Computed values

r2SCAN+rVV10 gives CuICl [P-1] a hole effective mass at 9° from the c axis of 1.2 mₑ, an effective mass of holes at an angle of 17° to [1−10] of 2.6 mₑ and an effective mass of holes at an angle of 25° to [11−1] of 14 mₑ. DFT-r2SCAN gives U2Pt2In [P4/mbm] an electric field gradient V_zz at In of 3.10 ×10²¹ V/m², a (V_xx − V_yy)/V_zz at the In site of 0.71, an In NQCC (absolute value) of 57.8 MHz and a highest-frequency In NQR line of 9.23 MHz. DFT-r2SCAN gives Sc2Ir3Ga [P6_3/mmc] a Fermi-level DOS projected onto Sc 3d orbitals (per eV per Sc atom) of 0.29, a Fermi-level DOS projected onto Ir 5d orbitals (per eV per Ir atom) of 0.47, a Fermi-level DOS projected onto Ga 4s orbitals (per eV per Ga atom) of 0.021 and a Fermi-level DOS projected onto Ga 4p orbitals (per eV per Ga atom) of 0.26. DFT-r2SCAN predicts that PbInF4 [P-1] has a volume per atom of 17 Å³ per atom. r2SCAN+U+rVV10 shifted to the HSE06 gap predicts that Na2Co(H2P2O7)2·4H2O [P21/m] has an E_onset (direct absorption, α = 1/μm) of 6.39 eV, a calculated offset of the absorption onset above the band gap of 1.24 eV, an E_onset (direct absorption, α = 10/μm) of 8.29 eV, an α_dir(589 nm) of 0.00 per μm and an ideal solar conversion efficiency of a 0.5 micron thick PV cell without phonon-assisted absorption of 0.0 %. DFT-r2SCAN predicts that Ti4C2PS [P-6m2] has a volume per atom of 13 Å³ per atom. DFT-r2SCAN gives BaZn3(CO3)4 [R32] a m_e* (DOS) of 1.8 mₑ, an effective conduction band density of states (300 K) of 6.1e+19 cm^-3, a spacing of the two lowest CBs of 0.67 eV, an effective mass of holes of 3.5 mₑ, a m_h* (DOS) of 3.6 mₑ and an effective density of states in the valence band at 300 K of 1.7e+20 cm^-3. r2SCAN+rVV10 predicts that Rb2SnSb [Pbcm] has a mean net atomic charge of Rb from Bader analysis of 0.72 e, a mean net atomic charge of Sn from Bader analysis of -0.28 e and a mean net atomic charge of Sb from Bader analysis of -1.16 e. DFT-r2SCAN gives Sc3C2Sb [P6_3/mmc] a D(E_F) with spin-orbit interaction of 0.53 per eV per atom. DFT-r2SCAN predicts that NiTa3S6 [P6_322] has a Fermi-level DOS projected onto Ni 3d orbitals (per eV per Ni atom) of 0.28, a Fermi-level DOS projected onto Ta 5d orbitals (per eV per Ta atom) of 0.53 and a Fermi-level DOS projected onto S 3p orbitals (per eV per S atom) of 0.083. DFT-r2SCAN gives KRaYB6O12 [R3] a valence-band hole effective mass within the ab plane of 7.0 mₑ and a c-axis hole effective mass of 37 mₑ. DFT-r2SCAN predicts that KRuIrO6 [P312] has a volume per atom of 15 Å³ per atom. DFT-r2SCAN predicts that CaPdAuGe2 [I-4m2] has a Drude plasma frequency of 5.37 eV, a root mean square (RMS) electron velocity on the Fermi surface of 7.08 ×10⁵ m/s, a λ × ρ_0 of 13.2 ×10⁻¹⁶ Ω m², a plasma frequency along the direction where it is lowest of 5.05 eV, a ħω_p (max) of 5.94 eV and a ρλ along the most favorable axis of 11.6 ×10⁻¹⁶ Ω m². DFT-r2SCAN gives CaMg4Sn5 [P4/mmm] an energy width ΔE of the hyperbolic window of 0.00 eV and an average imaginary part of the interband relative permittivity (800–2500 nm) of 35. r2SCAN+rVV10 predicts that Ba4AuGa [P4/mmm] has an Im ε_inter at ħω = 0.5 eV of 33, an Im ε_inter at ħω = 0.75 eV of 31, an Im ε_inter at ħω = 1 eV of 28, an Im ε_inter at ħω = 1.25 eV of 22, an Im ε_inter at ħω = 1.5 eV of 15 and an Im ε_inter at ħω = 2 eV of 9.8. DFT-r2SCAN gives LaRu2SiP [I4mm] an Im ε_inter at ħω = 3 eV of 12 and an Im ε_inter at ħω = 5 eV of 9.8. DFT-r2SCAN predicts that LaInO3 [P63/mmc] has a per-atom electron population of the occupied La(5d) states of 1.1, a centroid of the occupied La 5d PDOS (E_VBM = 0) of -1.84 eV, a per-atom electron population of the occupied La(4f) states of 0.2, a centroid of the occupied La 4f PDOS (E_VBM = 0) of -0.83 eV, a per-atom electron population of the occupied In(5s) states of 0.6 and a centroid of the occupied In 5s PDOS (E_VBM = 0) of -4.13 eV. DFT-r2SCAN predicts that Ag2MgCr2O8 [Amm2] has a volume per atom of 14 Å³ per atom. DFT-r2SCAN gives Na2LiAuSe2 [Ibam] an energy separation ΔE to the next valence band of 0.00 eV. DFT-r2SCAN gives Ac6OsO12 [R-3] a shortest Os–O distance of 1.96 Å and a shortest Ac–O distance of 2.42 Å. DFT-r2SCAN predicts that BaVF7 [P2_1/m] has a formation energy of -3.4 eV/atom. DFT-r2SCAN gives La6RhPt5 [C2/m] a reflectance at 450 nm of 39 %, a reflectance at 550 nm of 53 %, a reflectance at 633 nm of 69 % and a reflectance at 650 nm of 68 %. DFT-r2SCAN gives strontium hexaboride (SrB6) [Pm-3m] a mean net atomic charge of Sr from Bader analysis of 1.55 e and a mean net atomic charge of B from Bader analysis of -0.26 e. DFT-r2SCAN gives LaIrPdSn2 [P4/nmm] a D(E_F) with spin-orbit interaction of 0.60 per eV per atom. DFT-r2SCAN gives Ag3Au2Ga3 [Cmcm] a smallest gallium–gallium separation d_min of 2.58 Å, a shortest Au–Ga distance of 2.61 Å and a shortest Ag–Ga distance of 2.78 Å. DFT-r2SCAN gives MgIn3 [Pm-3m] a shear modulus of 11.4 GPa, an E of 31.6 GPa, a Poisson's ratio of 0.38, a ρ_calc of 6.30 g/cm3, a K of 45.6 GPa and an elastic anisotropy index Aᵁ of 0.11. DFT-r2SCAN gives YScGe2O7 [C2] an electric field gradient V_zz at Y of 12.5 ×10²¹ V/m², a (V_xx − V_yy)/V_zz at the Y site of 0.81, an electric field gradient V_zz at Sc of -3.31 ×10²¹ V/m², a (V_xx − V_yy)/V_zz at the Sc site of 0.45, a Sc NQCC (absolute value) of 17.6 MHz and a highest-frequency Sc NQR line of 3.69 MHz. DFT-r2SCAN predicts that Ca2Pt4Ga3Ge [P-4m2] has a formation energy of -0.9 eV/atom. DFT-r2SCAN gives Sc5W2C7 [Cmmm] an average imaginary part of the interband relative permittivity (800–2500 nm) of 17. DFT-r2SCAN predicts that Ca3Rh2Ga4 [C2/m] has a mean net atomic charge of Ca from Bader analysis of 1.37 e, a mean net atomic charge of Rh from Bader analysis of -1.13 e and a mean net atomic charge of Ga from Bader analysis of -0.47 e. r2SCAN+rVV10 shifted to the HSE06 gap gives La2CBr2 [R-3m] a calculated offset of the absorption onset above the band gap of 0.03 eV, an E_onset (direct absorption, α = 10/μm) of 1.32 eV, an α_dir(589 nm) of 17 per μm and an ideal solar conversion efficiency of a 0.5 micron thick PV cell without phonon-assisted absorption of 30.6 %. DFT-HSE06 predicts that PdTi2S6 [P-1] has a calculated E_g^dir of 1.27 eV and a calculated E_gap with SO coupling of 1.10 eV.